DFT results

At the r²SCAN+U level, KNaFeSi4O10 in P-1 shows a Curie Weiss temperature of 7.9 K. According to r²SCAN, La2Ga3Si in Pmm2, No. 25 has a reflectance (450 nm) of 43 %, a reflectance (550 nm) of 44 %, a reflectance (633 nm) of 54 % and a reflectance (650 nm) of 56 %. At the r²SCAN+U+rVV10 level, sanguite (KCuCl3) in P21/c shows an energy of formation of -1.4 eV/atom. Experiment gives it a formation enthalpy of -1.38 eV/atom (single crystal, 298.15 K). According to r²SCAN+U, Sr4Fe3IrO12 in P4/m has a gap slope with pressure of 9.3 meV/GPa, a calculated gap slope with log volume of -1.49 eV, a log moment slope with log volume of 0.12 and a hydrostatic bulk modulus of 160 GPa.